Si-Si scission by HF(aq) (Si model cluster: SiH2(OH)-SiH2SiH3), with 3 extra explicit water molecules and 1 M etchant, via an associative route | PBE0-D3(BJ)/SMD//B3LYP-D4 (remark: this method missed its lab check) | effective activation Gibbs energy at 25 °C (maximum rise above the lowest preceding minimum, reactants included): 77.9 kJ mol⁻¹ | log10(k_Eyring/s⁻¹) per bond at 25 °C with 1 mol/L etchant: -0.8